Q: What does DFT (PBEsol) give for YPt2InP [P4/nmm] (at 10 GPa)?
A: The calculated band gap is 0.0 eV.

Q: What does DFT (PBEsol) give for BiRuO₃ [R3c] (5 GPa)?
A: The calculated band gap is 0.0 eV.

Task: estimate the DFT (PBEsol) result for zinc blende gallium phosphide [F4̄3m] (+2% uniaxial deformation along [110]).
Answer: calculated band gap 1.3 eV
In the lab, unstrained GaP (F-43m) shows a band gap of 2.26 eV (approximate).

Task: estimate the r2SCAN meta-GGA result for TiSi₃O₈ [P3m1].
Answer: calculated band gap 4.7 eV